Calculations on thermal ALD of ZrSi2 on Si-terminated ZrSi2(021) (axes c < a < b) from ZrCpCl3, then SiH3N(CH3)2 (doses: 10 Pa for 2 s then 100 Pa for 10 s, with 5 s purges) with a mean-field microkinetic model on r²SCAN+rVV10//rev-vdW-DF2 (worse than guessing on published processes) (remark: this model missed its lab check; the model has no sink for the precursor's carbon, so any that stays limits growth; saturation is unsure, as dense layers rebuild the surface; no growth of ZrSi2, with solid SiC favoured; that may be false, as this functional puts deposition too far uphill) yield a net GPC (Si, 400 °C) of 0.00 atoms/nm² and a net GPC (Zr, 400 °C) of 0.00 atoms/nm². Calculations on thermal ALD of Ti5Si3 on Si/Ti-terminated Ti5Si3(0001) using Ti(CH3)Cl3, SiH4 and H2 in sequence (doses: 10 Pa for 2 s then 100 Pa for 10 s then 100 Pa for 10 s, with 5 s purges) with a mean-field microkinetic model on rev-vdW-DF2 (worse than guessing on published processes) (remark: this model missed its lab check; growth from the precursor alone may be false; the model has no sink for the precursor's carbon, so any that stays limits growth; saturation is unsure, as dense layers rebuild the surface; no growth of Ti5Si3, with solid SiC favoured; that may be false, as this functional puts deposition too far uphill) yield a net GPC (Si, 300 °C) of 0.00 atoms/nm², a net GPC (Ti, 300 °C) of 0.00 atoms/nm², a net GPC (Si, 400 °C) of 0.00 atoms/nm² and a net GPC (Ti, 400 °C) of 0.00 atoms/nm². With a mean-field microkinetic model on optB88-vdW//rev-vdW-DF2 (worse than guessing on published processes), we obtain for thermal (non-plasma) ALD of TiSi2 on the Si/Ti-terminated C54-TiSi2(131) surface (lattice axes a < b < c), Ti(CH3)Cl3 first, then SiHCl3, then H2 (doses: 10 Pa for 2 s then 100 Pa for 10 s then 100 Pa for 10 s, with 5 s purges) (remark: this model missed its lab check; growth from the precursor alone may be false; the model has no sink for the precursor's carbon, so any that stays limits growth; some by-products' volatility is assumed; saturation is unsure, as dense layers rebuild the surface; no growth of TiSi2; that may be false, as this functional puts deposition too far uphill) a net GPC (Si, 200 °C) of 0.00 atoms/nm² and a net GPC (Ti, 200 °C) of 0.00 atoms/nm².